Q: What does PW6B95-D3(BJ)//ωB97X-D3(BJ) give for the homogeneous gas-phase protolytic reaction between AlH(CH₃)₂ and CH₃CH₂OH producing AlH(CH₃CH₂O)(CH₃) and CH₄?
A: The reaction enthalpy ΔHr (298 K) is -147.9 kJ/mol.

Q: What does HSE06//r²SCAN+rVV10 give for the removal of one surface atom as SiF4(g) on rearranged form of amorphous Si₃N₄ with F and NH, after adsorbing 0.9 HF per nm² (1.16 nm² slab cell) (remark: not checked against measurements; a rebuilt layer, which a real surface needn't reach; an upper bound; one patch of a glass that a learned potential made)?
A: The E_removal (easiest site found, any ligands from the surface) is 6.63 eV.

Q: What does r²SCAN give for polar orthorhombic (Pca21) HfO₂ with Sc on 12.5% of the cation sites and compensating vacancies on 3.12% of the O sites (on a (111) polar-phase template at 0% epitaxial strain, in its own energetically favored orientation, one Hf₂₈Sc₄O₆₂ quasirandom configuration) (remark: not checked against measurements)?
A: The energy referenced to the polar Pca21 film is 0.0 meV per formula unit.

Task: estimate the rev-vdW-DF2 result for Zr(cyclo[C(CH2)CHCHCHCH])(CH3O)(MeCp)(CH3) adsorbed on Si-terminated ZrSi2(021) (axes c < a < b).
Answer: net QTAIM charge on the adsorbate -0.67 e, Δφ on adsorption at 1.53 nm² per adsorbate -0.30 eV and largest harmonic frequency of the adsorbed species 3159 cm^-1

Task: estimate the ωB97M-V/SMD//B3LYP-D4 with no outer waters result for [Ru(C₆H₅N₃)₂(H₂O)₄]3+ in water (octahedral, doublet, ligand bound by 2 ring N, protonated at ring N ×2; ligand, in any protonation state: benzotriazole).
Answer: highest occupied orbital eigenvalue εH -9.474 eV, lowest unoccupied molecular orbital (LUMO) energy (state may be diffuse) -2.354 eV, solvation free energy (continuum model) -1553.2 kJ/mol and total dipole moment (COM origin) 12.97 D

Task: estimate the optB88-vdW//rev-vdW-DF2 result for NiCp(NO) adsorbed on Si-terminated NiSi2(111) precovered with 7.8 H per nm² (1.15 nm² cell) (remark: the same calculation in rev-vdW-DF2 missed its lab check on clean surfaces; the layer rearranges into a higher form than its reference, and a lower one may exist).
Answer: chemisorption or physisorption energy (negative if bound) -0.60 eV and adsorption energy relative to that on the clean surface (positive = destabilized) 1.11 eV

Task: estimate the GGA-PBEsol result for diffusion of the pair of substitutional S and a vacancy on Si sites along the coincidence interface of C54 TiSi2(001) with bcc Ta(110) (matched at 6:15 surface cells, rotated by 10.7°, Ta strained by 1.6% and 0.2%, with a the shortest axis and c the longest) (remark: the same calculation in r2SCAN missed its lab check; an idealized interface).
Answer: activation energy for migration along [110] 2.93 eV, in-plane diffusion barrier ⊥ [110] 2.93 eV, lowest-direction migration energy relative to bulk 1.94 eV and migration barrier in the easiest direction minus the bulk's, plus the segregation energy -0.18 eV

Q: What does r²SCAN give for an O atom (bonded to 2 Ga and 1 Zn; 2.53 Å from the defect) at interstitial H (charge +1; as a hydroxyl; nearest metals Ga at 2.3 Å, Ga at 2.4 Å, Ga at 2.6 Å, Zn at 2.6 Å and Zn at 3.0 Å) in amorphous oxide of Ga and Zn in the atomic ratio 2:1 (remark: not checked against measurements; a learned potential made the glass; without the cell's charged background, about 0.2 eV higher per unit of positive charge; with the core hole its sign may differ)?
A: The ΔEB(O 1s, initial state) with respect to the pristine-film O average is 0.17 eV and the initial-state O 1s core-level shift (CLS) from the same atom's binding energy in the pristine structure is 0.31 eV.

Task: estimate the transition-state theory on rev-vdW-DF2//r²SCAN+rVV10 result for the reaction Mg-O-H* + Zr(NMe2)4 → Mg-O-Zr(NMe2)3* + HNMe2 (next cycle's ligand exchange; following O-H* + MgCp2 → O-Mg(C5H5)* + CpH and then O-Mg(C5H5)* + H2O → O-Mg(OH)* + CpH; the grafted Mg is bonded to two O and one OH of the surface) on α-cristobalite SiO₂(101) at a hydroxyl coverage of 4.9 nm⁻² (one OH per silanol Si) (A_cell = 1.63 nm²) (remark: r2SCAN+rVV10 missed its lab check on barriers; a barrierless path may exist; a lower path may exist; the products lie above the transition state; the starting surface has a lower form).
Answer: log10(k/s⁻¹) from the adsorbed state at 100 °C 9.4, log10(k/s⁻¹) from the adsorbed state at 200 °C 10.0, log10(k/s⁻¹) from the adsorbed state at 300 °C 10.5 and log10(k/s⁻¹) from the adsorbed state at 400 °C 10.8

Q: What does CCSD(T)//ωB97X-D3(BJ) give for the addition reaction CrO₂Cl₂ + BCl₃ → CrO(BCl₂O)Cl₃ in the gas phase (remark: not checked against measurements; part of the path wasn't followed, so the barrier may be higher; its basis overbinds saddles with such heavy atoms, so the barrier is probably too low)?
A: The enthalpy of the singlet transition state for step 1 of 2 relative to the separated reactants at 298 K is 67.1 kJ/mol.

Task: estimate the r²SCAN+rVV10//rev-vdW-DF2 result for CH₃CH₂OH* dissociation to CH₃CHOH* + H* on CH₂CHCH₂/Rh(111) with 3.0 CH₂CHCH₂ species/nm² (slab cell with a surface area of 1.01 nm²) (remark: the same calculation in rev-vdW-DF2 missed its lab check on clean surfaces' barriers; the slab's lower magnetic state isn't used).
Answer: activation barrier relative to the adsorbed reactant 0.67 eV and reverse activation barrier from the separately adsorbed products 0.61 eV

Q: What does HSE give for isolated Sb adatom on an unsupported 1T-ZrS₂ monolayer (remark: such sites, shapes and spins missed their lab check)?
A: The vertical height of Sb above the outermost atomic layer of the monolayer, charge state +1 is 1.65 Å, the q_Bader(Sb), charge state +1 is 0.74 e, the net spin magnetic moment (q = 0) is 1 Bohr magnetons, the minimum Sb–S distance for defect charge 0 is 2.43 Å, the vertical height of Sb above the outermost atomic layer of the monolayer, charge state 0 is 1.86 Å and the q_Bader(Sb), charge state 0 is 0.37 e.

Q: What does HSE give for the (Zn_{Ga} + Be_{Ga}) complex in hexagonal GaN (charge -1, spin 1/2, about C1 symmetry, nucleus: Ga with 4 N at 1.94 to 1.97 Å, 3.45 Å from the atom with the most spin) (remark: the isotropic part lacks core polarization)?
A: The ⁶⁹Ga A-tensor eigenvalue of least magnitude is -14.1 MHz, the gallium-69 hyperfine parameter along the principal axis of second-strongest coupling is -15.4 MHz and the ⁶⁹Ga principal hyperfine coupling constant (largest in magnitude) is -15.8 MHz.

Q: What does HSE give for the (Sc_{Hf} + Nb_{Hf}) complex in monoclinic HfO₂ (space group P2₁/c) (charge +1, spin 1/2, about C1 symmetry, nucleus: Hf with 7 O at 2.05 to 2.23 Å, 2.23 Å from the atom with the most spin) (remark: the isotropic part lacks core polarization)?
A: The isotropic hyperfine coupling constant of ¹⁷⁷Hf is -15.8 MHz and the ¹⁷⁷Hf anisotropic hyperfine parameter b (A∥ = a + 2b) is -0.61 MHz.

Task: estimate the r²SCAN result for an H atom (neighbours Ga at 1.63 Å (which has 3 O), Zn at 1.83 Å (4 O); nearest O at 2.59 and 2.61 Å) at an O vacancy holding one H (charge -1; as H on metal; the missing O was bonded to 1 In, 1 Ga and 1 Zn; nearest metals Zn at 1.9 Å, Ga at 1.9 Å, In at 2.2 Å, Ga at 3.2 Å and In at 3.7 Å) in amorphous indium gallium zinc oxide with an atomic ratio of In:Ga:Zn = 3:2:1 (remark: such values missed their lab check, which had only other elements; a learned potential made the glass; metals trap two of the electrons, and in HSE06 such forms are almost never as stable as charge +1).
Answer: C_Q(²H) 0.074 MHz and asymmetry parameter of the nuclear quadrupole interaction 0.11

Task: estimate the HSE result for a Ga vacancy with added 2 H near the interface of pseudomorphic Al0.25Ga0.75N on GaN(0001) (4.2 Å into the Al0.25Ga0.75N from interface 1, the Ga face, (0001), of GaN against Al0.25Ga0.75N) (remark: one site in one model; shallow levels aren't counted; a broken-symmetry spin state).
Answer: stable charge state at the VBM of GaN 1 e and stable charge state at the CBM of GaN -1 e